amorphous oxide with a metal composition of In:Ga:Zn = 10:1:1, O atom (neighbours Ga at 2.03 Å (which has 5 O), In at 2.07 Å (4 O), In at 2.10 Å (5 O), In at 2.29 Å (6 O); 3.58 Å from the defect) at an O vacancy holding one H (charge 0; as H on metal; the missing O was bonded to 4 In; nearest metals In at 1.9 Å, In at 2.0 Å, In at 2.5 Å, In at 2.9 Å and In at 4.1 Å); LAK on r2SCAN geometries (remark: not checked against measurements; a learned potential made the glass; it may ionize in a larger cell; this form is never the stable one in HSE06); Fermi contact coupling A_iso of ¹⁷O -38.1 MHz; smallest-magnitude principal value of the ¹⁷O hyperfine tensor -29.7 MHz; oxygen-17 principal hyperfine parameter A of intermediate magnitude -29.8 MHz; largest-magnitude principal value of the ¹⁷O hyperfine tensor -54.8 MHz
non-crystalline Ga-Zn oxide of metal composition Ga:Zn = 1:2, O atom (neighbours Ga at 1.89 Å (which has 3 O), Zn at 1.99 Å (4 O), Zn at 2.03 Å (5 O), Zn at 2.22 Å (4 O); 3.15 Å from the defect) at an O vacancy (charge +1; the missing O was bonded to 2 Ga and 1 Zn; nearest metals Zn at 1.4 Å, Ga at 2.1 Å, Ga at 2.5 Å, Ga at 2.7 Å and Ga at 3.3 Å); DFT (r2SCAN) (remark: not checked against measurements; a learned potential made the glass; this form is never the stable one in HSE06); Fermi contact coupling A_iso of ¹⁷O -51.6 MHz; smallest-magnitude principal value of the ¹⁷O hyperfine tensor -36.7 MHz; oxygen-17 principal hyperfine parameter A of intermediate magnitude -36.9 MHz; largest-magnitude principal value of the ¹⁷O hyperfine tensor -81.1 MHz
amorphous oxide with a metal composition of In:Ga:Zn = 2:3:1, O atom (neighbours Ga at 1.89 Å (which has 4 O), Ga at 2.03 Å (5 O), Zn at 2.10 Å (4 O), In at 2.41 Å (4 O); 2.1 Å from the defect) at an O vacancy (charge +1; the missing O was bonded to 1 In and 2 Ga; nearest metals In at 1.4 Å, Ga at 2.0 Å, Ga at 2.4 Å, In at 3.3 Å and Zn at 3.5 Å); HSE06 on r2SCAN geometries (remark: not checked against measurements; a learned potential made the glass; this form is never the stable one in HSE06); Fermi contact coupling A_iso of ¹⁷O -56.8 MHz; smallest-magnitude principal value of the ¹⁷O hyperfine tensor -39.2 MHz; oxygen-17 principal hyperfine parameter A of intermediate magnitude -39.6 MHz; largest-magnitude principal value of the ¹⁷O hyperfine tensor -91.7 MHz
amorphous oxide with a metal composition of In:Ga:Zn = 1:3:6, O atom (neighbours Ga at 1.83 Å (which has 4 O), Zn at 1.89 Å (4 O), In at 2.08 Å (3 O); 3.51 Å from the defect) at an O vacancy holding one H (charge 0; as H on metal; the missing O was bonded to 4 Zn; nearest metals Zn at 1.8 Å, Zn at 2.2 Å, Zn at 2.8 Å, Zn at 2.9 Å and In at 3.4 Å); HSE06 on r2SCAN geometries (remark: not checked against measurements; a learned potential made the glass; it may ionize in a larger cell; this form is never the stable one in HSE06); Fermi contact coupling A_iso of ¹⁷O -103 MHz; smallest-magnitude principal value of the ¹⁷O hyperfine tensor -91.0 MHz; oxygen-17 principal hyperfine parameter A of intermediate magnitude -91.0 MHz; largest-magnitude principal value of the ¹⁷O hyperfine tensor -128 MHz
non-crystalline In-Zn oxide of metal composition In:Zn = 5:1, O atom (neighbours In at 2.03 Å (which has 5 O), In at 2.08 Å (4 O), In at 2.16 Å (6 O); 3.38 Å from the defect) at an O vacancy holding one H (charge 0; as H on metal; the missing O was bonded to 3 In; nearest metals In at 2.1 Å, In at 2.1 Å, In at 2.2 Å, In at 3.1 Å and Zn at 3.5 Å); HSE06 on r2SCAN geometries (remark: not checked against measurements; a learned potential made the glass; the structure isn't a minimum in HSE06; it may ionize in a larger cell; this form is never the stable one in HSE06); Fermi contact coupling A_iso of ¹⁷O -57.4 MHz; smallest-magnitude principal value of the ¹⁷O hyperfine tensor -36.3 MHz; oxygen-17 principal hyperfine parameter A of intermediate magnitude -37.1 MHz; largest-magnitude principal value of the ¹⁷O hyperfine tensor -98.7 MHz
amorphous oxide with a metal composition of In:Ga:Zn = 1:1:2, O atom (neighbours Ga at 1.87 Å (which has 4 O), Zn at 1.90 Å (3 O), In at 2.25 Å (6 O); 3.27 Å from the defect) at an O vacancy holding one H (charge 0; as H on metal; the missing O was bonded to 1 In, 1 Ga and 2 Zn; nearest metals In at 1.6 Å, Zn at 2.3 Å, Zn at 2.4 Å, Ga at 2.4 Å and Ga at 3.5 Å); LAK on r2SCAN geometries (remark: not checked against measurements; a learned potential made the glass; this form is never the stable one in HSE06); Fermi contact coupling A_iso of ¹⁷O -31.7 MHz; smallest-magnitude principal value of the ¹⁷O hyperfine tensor -20.2 MHz; oxygen-17 principal hyperfine parameter A of intermediate magnitude -20.7 MHz; largest-magnitude principal value of the ¹⁷O hyperfine tensor -54.1 MHz
amorphous In-Ga-Zn oxide (In:Ga:Zn = 1:2:1), O atom (neighbours Ga at 1.94 Å (which has 5 O), Zn at 2.02 Å (4 O), Ga at 2.03 Å (4 O), In at 2.31 Å (4 O); 1.83 Å from the defect) at an O vacancy with one H 3.8 Å away (charge 0; as H on metal; the missing O was bonded to 1 In and 2 Ga; the metals nearest to the vacant site are In at 1.5 Å, Ga at 1.8 Å, Zn at 2.3 Å, Ga at 2.8 Å and Zn at 3.7 Å); LAK on r2SCAN geometries (remark: not checked against measurements; a learned potential made the glass; this form is never the stable one in HSE06); Fermi contact coupling A_iso of ¹⁷O -45.6 MHz; smallest-magnitude principal value of the ¹⁷O hyperfine tensor -32.9 MHz; oxygen-17 principal hyperfine parameter A of intermediate magnitude -33.1 MHz; largest-magnitude principal value of the ¹⁷O hyperfine tensor -70.9 MHz
amorphous oxide with a metal composition of In:Ga:Zn = 4:2:3, O atom (neighbours Ga at 1.86 Å (which has 3 O), Zn at 2.04 Å (4 O), In at 2.21 Å (5 O), In at 2.29 Å (6 O); 3.42 Å from the defect) at an O vacancy holding one H (charge 0; as H on metal; the missing O was bonded to 1 In, 1 Ga and 2 Zn; nearest metals Zn at 1.8 Å, Ga at 1.9 Å, Zn at 2.1 Å, In at 2.6 Å and Zn at 3.3 Å); DFT (r2SCAN) (remark: not checked against measurements; a learned potential made the glass; it may ionize in a larger cell; this form is never the stable one in HSE06); Fermi contact coupling A_iso of ¹⁷O -94.0 MHz; smallest-magnitude principal value of the ¹⁷O hyperfine tensor -87.0 MHz; oxygen-17 principal hyperfine parameter A of intermediate magnitude -87.0 MHz; largest-magnitude principal value of the ¹⁷O hyperfine tensor -110 MHz